r2SCAN+rVV10 run on unpassivated, adsorbate-free Si(001) surface, 2×1, reaction SiH2(g) → SiH2* (addition to dangling bonds; the Si atom bridges the two sites) at the two atoms of one dimer (bare Ge and bare Ge), periodic surface cell, 2.36 nm² (remark: this method missed its lab check on barriers; no saddle was found) finished: activation barrier from the start of the path = 0.00 eV
HISS run on beta-Ga2O3 [C2/m, No. 12], C substitutional on O, 3-fold Ga-coordinated O site, mean distance 1.91 Å, total magnetic moment 1 μB for q = +3 and 0 μB for q = +2, metastable configuration for q = +3 (remark: it has rearranged away from the named sites; one charge is never the lowest (negative U); such barriers missed their lab check, and real ones can be far lower) finished: classical electron trapping barrier from configuration-coordinate potential energy curves, defect charge +3 before capture = 0.33 eV, Marcus electron-capture barrier, q = +3 = 0.39 eV
optB86b-vdW on r2SCAN geometries run on tetragonal TiAl3 [I4/mmm, No. 139], Li diffusing by the vacancy mechanism, replacing aluminum, with an aluminum-site vacancy as its partner (remark: the same calculation in r2SCAN missed its lab check; an upper bound) finished: activation energy of diffusion at a fixed vacancy concentration = 0.76 eV
rev-vdW-DF2 run on elementary step CH2CHO* + * → CH2CO* + H* on Cu(111) (remark: not checked against measurements) finished: reaction energy with each species adsorbed separately = 0.71 eV
scalar-relativistic CCSD(T) run on neutral Ge atom interacting with a neutral Mo atom in vacuum, lowest-energy state found, classical scattering from the repulsive branch, as a function of c.m. collision energy (remark: not checked against measurements) finished: elastic momentum-transfer cross section Qm at 100 eV = 4.38 Å², elastic momentum-transfer cross section Qm at 300 eV = 2.71 Å², elastic momentum-transfer cross section Qm at 1000 eV = 1.46 Å²
LAK on r2SCAN geometries run on amorphous InGaZnO4, O atom (bonded to 3 In; to 3 In and 1 Ga without the defect; 3.51 Å from the defect) at interstitial H (charge -1; as a hydroxyl; nearest metals Zn at 2.4 Å, Ga at 2.4 Å, Zn at 2.5 Å, In at 2.7 Å and In at 2.8 Å) (remark: such values missed their lab check; a learned potential made the glass; metals trap two of the electrons, and in HSE06 such forms are almost never as stable as charge +1) finished: ¹⁷O NMR quadrupolar coupling parameter C_Q = 2.87 MHz
transition-state theory on r2SCAN+rVV10 run on clean TiN(100), reaction [C2H5O]* + Ru(dmbd)(CO)3 → [C2H5O]Ru(dmbd)(CO)2* + CO (Ru(dmbd)(CO)3 = tricarbonyl(2,3-dimethylbutadiene)ruthenium) at a full inhibitor layer of ethanol (bound by EtOH → C2H5O* + ½ H2; 6.7 per nm²), less one molecule per cell,, supercell area 1.78 nm², p_gas = 10 Pa (remark: not checked against measurements; a higher saddle may lie on the way; an unconfirmed saddle; its electronic state is in doubt; with estimated vibrations) finished: log10 of the net rate per site in s⁻¹ at 150 °C, ignoring competing reactions = -27.4, log10 of the net rate per site in s⁻¹ at 250 °C, ignoring competing reactions = -22.8, log10 of the net rate per site in s⁻¹ at 350 °C, ignoring competing reactions = -19.7
r2SCAN+rVV10 run on bare Mo(110), reaction [C6H5N]H* + Mo(NMe2)4 → [C6H5N]Mo(NMe2)3* + HNMe2 (Mo(NMe2)4 = tetrakis(dimethylamido)molybdenum) at a full inhibitor layer of aniline (bound by aniline → C6H6N* + ½ H2; 2.6 per nm²), less one molecule per cell,, 1.54 nm² cell (remark: not checked against measurements; an unconfirmed saddle) finished: ETS relative to the separated reactants = -0.75 eV
r2SCAN+rVV10 run on tetragonal Hf0.5Zr0.5O2:Sn (P42/nmc, Sn at 6.25% of cations), fully relaxed, single Hf15Zr15Sn2O64 SQS finished: cell volume divided by the number of cation sites = 33.43 Å^3
harmonic transition-state theory on RPBE//rev-vdW-DF2 run on the reaction MeCpH* → (MeCp)* + H* on Rh(211), MeCpH: 1-methylcyclopentadiene finished: log10 kf(200 °C) in s⁻¹ = 5.8, log10 kf(300 °C) in s⁻¹ = 7.1, log10 kf(400 °C) in s⁻¹ = 8.0, log10(k_rev/s⁻¹) at 300 °C, per site at unit coverages = 4.0, base-10 logarithm of the reactive sticking coefficient at 300 °C = -0.1
r2SCAN+rVV10 run on one Bi atom on free-standing single-layer h-BN from which one hexagonal ring of six atoms is removed, as adsorbed (remark: this method missed its lab check) finished: normal distance to the central plane of the 2D layer = 0.04 Å
r2SCAN with semicore states run on amorphous indium gallium zinc oxide with an atomic ratio of In:Ga:Zn = 10:1:1, 6 Zn atoms, undefected host, quenched structure no. 3 (remark: such values missed their lab check; a learned potential made the glass) finished: mean absolute ⁶⁷Zn NQCC (C_Q) over all Zn nuclei = 15.8 MHz, mean abs(C_Q) of ⁶⁷Zn (3 sites, Zn–O CN = 4) = 18.6 MHz, mean abs(C_Q) of ⁶⁷Zn (3 sites, Zn–O CN = 5) = 12.9 MHz